Simulation summary

| formula | symmetry | case | functional | remark | D(E) averaged from about 0.4 eV below to about 0.4 eV above E_F [states/eV per atom] |
|---|---|---|---|---|---|
| Pt3Pd3Ge2Si | P-6 | Ga substituting for Si, 16.7% Ga | AM05 | - | 0.235 |
| orthorhombic La₅As₄Sb | Immm | neutral missing Sb atom, 50-atom cell | TASK | - | 0.173 |
| CrB-type scandium monosilicide | - | Bi substitutional on Sc, 7.14% Bi | DFT (r2SCAN) | - | 0.482 |
| aluminium | - | neutral C interstitial defect, 27-atom cell | DFT-PBEsol | doubtful: the k-mesh, or the interpolation on it, may be too coarse | 0.382 |
| monoclinic Ti₅V₃C₄ | Cm | neutral missing Ti atom (site 4 of 5), 36-atom cell | MS-B86bl | - | 0.723 |
| orthorhombic TaIrSi | Pnma | Hf substitutional on Ta, 12.5% Hf | r2SCAN+SOC | - | 0.314 |
| hexagonal ScZn₂ | P6₃/mmc | - | r2SCAN+SOC | - | 0.743 |
| Nb2VCN2 | Pm | B substituting for C (site 1 of 2), 1 in 4 | hybrid DFT (HSE06) | - | 0.415 |